Computed values

crystal & symmetry & system & measured & functional & remark & result \\
\hline
HfZr$_2$N$_4$ & #62 & - & - & DFT (r2SCAN) & - & theoretical density 8.43 g/cm^3; E$_{hull}$ (compound itself excluded from the hull) 78 meV/atom; crystal binding energy relative to isolated atoms 7.03 eV per atom \\
Sr2Pd2Pt2P3 & I-4m2 & - & - & DFT (r2SCAN) & - & theoretical density 8.50 g/cm^3; E$_{hull}$ (compound itself excluded from the hull) -4 meV/atom; crystal binding energy relative to isolated atoms 4.74 eV per atom; DOS at E$_F$ 0.33 per eV per atom \\
Nd$_2$W$_2$C$_3$ & #12 & - & - & DFT (r2SCAN) & 4f moments left out & net magnetic moment μ 0.00 μ_B/atom \\
Sr$_2$Au$_3$Cd$_5$ & #72 & - & - & DFT (r2SCAN) & - & theoretical density 8.74 g/cm^3; E$_{hull}$ (compound itself excluded from the hull) 47 meV/atom; crystal binding energy relative to isolated atoms 2.38 eV per atom; DOS at E$_F$ 0.43 per eV per atom \\
LiGdTe$_2$ & #156 & - & - & DFT (r2SCAN) & - & heat of formation -1.50 eV per atom \\
Hf$_2$ZrN & #15 & (30-1) surface & - & DFT (r2SCAN) & - & surface energy σ 2.20 J/m2 \\
La$_{12}$Y$_{11}$InO$_{24}$(O$_2$)$_{12}$ & #8 & - & - & DFT (r2SCAN) & - & G-modulus 56 GPa; Young modulus 149 GPa \\
NaY$_{18}$Cu$_5$Si$_6$S$_{42}$ & #146 & (02-21) surface & - & DFT (r2SCAN) & - & surface energy σ 0.81 J/m2 \\
ErLu2Fe9 & R-3m & (01-12) surface & - & DFT (r2SCAN) & - & electron work function 3.58 eV \\
Cs$_4$K$_2$CuSi$_2$O$_8$ & #136 & - & - & DFT (r2SCAN) & - & elongation of the equilibrium morphology 1; flatness of the equilibrium crystal shape 1.026; relative area of the most exposed facet family in the Wulff construction 53 %; area-weighted mean surface energy from the Wulff construction 0.35 J/m2; formation energy ΔE$_f$ for a 5 nm crystallite -2.107 eV per atom; sphericity of the Wulff shape 0.89 \\
In$_2$SnTe$_4$ & #82 & - & - & HSE06 with spin-orbit coupling where it matters, at 300 K & - & hole density-of-states effective mass (HSE06) 1.83 mₑ \\
LaSbS3 & P21/c & - & - & G0W0 with spin-orbit coupling & - & theoretical energy gap 2.71 eV \\
Li2SbF5 & Cm & - & - & DFT (r2SCAN) & - & atomic volume 13.8 Å^3/atom \\
BaAl$_2$O$_4$ (barium monoaluminate) & #4 & without spin polarization & BaAl2O4 (P63): density = 3.99 g/cm³ & DFT (r2SCAN) & - & theoretical density 4.07 g/cm^3; crystal binding energy relative to isolated atoms 6.27 eV per atom \\
CoSbTe & P213 & - & - & hybrid DFT (HSE06) & - & theoretical energy gap 0.84 eV \\
ordered Mg$_{0.75}$Cd$_{0.25}$Se & #215 & - & - & r²SCAN+U, scaled to measurement & - & r²SCAN+U emission energy E$_{em}$ of Mn²⁺ 2.31 eV \\
HfNi2Al5 & I4/mmm & face: (0 0 1) & - & DFT (r2SCAN) & - & γ_(001) for the most stable termination 1.56 J/m2 \\
SrZr$_2$O$_5$ & #62 & (201) surface & - & DFT (r2SCAN) & - & surface energy σ 0.91 J/m2 \\
B1 hafnium mononitride & - & (100) surface & - & DFT (r2SCAN) & on (100), next to Hf & H$_2$ dissociation barrier relative to the adsorbed molecule at the r2SCAN level 0.27 eV; DFT-r2SCAN reaction barrier for H$_2$ dissociation starting from the free molecule and clean surface 0.13 eV; dissociative chemisorption energy of H$_2$ with fragments on neighbouring sites at the r²SCAN level -0.82 eV; E$_{TS}$ for H$_2$ dissociation in r2SCAN 0.13 eV \\
inverse spinel magnesium orthostannate & #74 & - & - & the study of doping limits (r²SCAN, against HSE06's band edges) & - & p-type dopability limit above the valence band edge 1.85 eV; n-type Fermi-level pinning position below the conduction band edge 0.04 eV \\
In$_4$AsSe$_3$ & #139 & neutral indium-site vacancy (V$_{In}$) & - & r²SCAN+rVV10 with the RPA's correction & - & indium vacancy energy E$_{vac}$ with the random-phase approximation (RPA) correction 0.14 eV \\
Pd$_2$BiTe & #187 & (10-10) surface, slab: large & - & DFT (r2SCAN) & - & H adsorption energy (r2SCAN) -0.34 eV \\
Zr$_2$TcTl & #225 & (331) surface & - & DFT (r2SCAN) & - & surface energy σ 1.37 J/m2 \\
MgMnB$_2$O$_5$ & #2 & - & - & DFT (r2SCAN) & - & maximum local moment m$_{max}$ 4.09 Bohr magnetons; magnetization 0.00 T; energetic preference for ferromagnetism over the lowest-lying alternative ordering -23 meV per magnetic atom \\